With PET-OMat-S (machine-learned potential), we obtain for PtPd2Al [P4/mmm] a lowest optical phonon at the zone centre (negative if imaginary) of 103.5 cm⁻¹.
With HSE06, we obtain for CsLiZnTe2 [I-4m2] a calculated smallest direct gap of 2.530 eV and a hole mass (harmonic mean over directions) of 0.471 m_e.
Calculations on Al4Ti3C6 [R-3m] with r²SCAN yield a density of 3.828 g/cm³, a mean distance to the nearest neighbour of 2.050 Å, a lattice constant a of 3.214 Å, a lattice constant c of 47.08 Å and a mean distance from the Ti site to its 6 nearest neighbours of 2.232 Å.
Calculations on TaVAl6 [Amm2] with PBEsol yield a volume of 15 Å³/atom.
Calculations on TiNiCu4Al2 [Pmmm] (under biaxial strain of -1% in the (010) plane) with r²SCAN yield a density of states within about 0.2 eV of the Fermi level of 0.569 states/eV per atom.
Calculations on ZrMo3 [Immm] with MACE-MPA-0 (machine-learned potential) yield a volume of 17 Å³/atom.
Calculations on MgCd7S4Se4 [P3m1] with PET-OMat-S (machine-learned potential) yield a formation energy of -0.7 eV/atom.
Calculations on HfZrTi2Si8 [Pm] (+0.8% biaxial strain in the (100) plane) with r²SCAN yield a density of states within about 0.4 eV of the Fermi level of 0.265 states/eV per atom, an energy relative to the unstrained cell of 1.520 meV/atom and a mean in-plane stress, positive in tension of 2.092 GPa.
With LDA, we obtain for Ba4Ga6O12S [I-43m] (on the lattice of Sr4Ga6O12S) a mean electron effective mass of 0.40 m_e.
Calculations on Pt7Al [Fm-3m] with PET-OMAD-S (machine-learned potential) yield a shear modulus (Hill average) of 68.38 GPa, a Young's modulus (Hill average) of 188.0 GPa, an elastic constant C11 of 309.4 GPa, an elastic constant C12 of 219.3 GPa, an elastic constant C44 of 90.43 GPa and a Poisson's ratio (Hill average) of 0.374.
With r²SCAN, we obtain for IrMn2Al3 [P4/mmm] (remark: doubtful: it relaxed to a cell whose proportions differ from the given one's by over 8%) a density of states within about 0.2 eV of the Fermi level of 0.425 states/eV per atom, a spin polarisation near the Fermi level of -18.83 % and a largest spin moment on one atom of 2.872 μB.
With HSE12, we obtain for Co7Ir [P4/mmm] (remark: doubtful: the cell isn't fully relaxed) a net magnetic moment of 2.0 μB/atom.